DFT results

* Ti2VTa3Ge3 in Amm2, orthorhombic: MACE-MPA-0 (machine-learned potential) formation energy from the elements -0.5 eV per atom
* Ta2Re3W2 in Cm, monoclinic: r²SCAN formation energy from the elements -0.2 eV per atom
* LaMo2Si2C in P4/mmm: BLYP (remark: doubtful: it includes the strain energy of another functional's geometry) formation energy from the elements -0.4 eV per atom
* CsScS2 in R3m, rhombohedral: PET-OMat-S (machine-learned potential) formation energy from the elements -1.7 eV per atom
* Ba6IrPtAu2 in R3: PET-MAD-S 1.6 (machine-learned potential) formation energy from the elements -0.6 eV per atom
* TiNb3Mo2Al4 in P1, triclinic: PET-OMAD-S (machine-learned potential) formation energy from the elements -0.2 eV per atom
* Ca2Zn3In in Cm: GGA-PBEsol formation energy from the elements -0.3 eV per atom
* RhZn2Ga in P63/mmc, hexagonal: HSE (remark: doubtful: it includes the strain energy of another functional's geometry) formation energy from the elements -0.5 eV per atom